Calculated properties

monoclinic Ni$_6$Ag$_2$SnPb$_{11}$ (space group Pm, No. 6)
functional: MACE-MPA-0 (machine-learned potential)
lowest zone-center optical phonon frequency (negative if imaginary): 32.85 cm-1